Calculated properties

GGA-PBEsol predicts that ScInAl2O6 (P-3m1) has a lowest optical phonon at the zone centre (negative if imaginary) of 110.0 cm⁻¹, a mean electronic relative permittivity of 4.048, a long-wavelength refractive index (mean over directions) of 2.012 and a birefringence (extraordinary less ordinary index) of -0.070. GGA-PBEsol gives CaCdZn₂S₄ (No. 38) (-1.5% [100] uniaxial strain) a calculated smallest direct gap of 1.612 eV. HSE06 predicts that CaMnAgGe₂ (No. 22) has a volume of 20.4 Å³ per atom. r²SCAN predicts that ZnAl₂SeTe₃ (No. 1) (-1.5% [001] uniaxial strain) (remark: without LO-TO splitting) has a highest zone-center phonon of 349 cm⁻¹.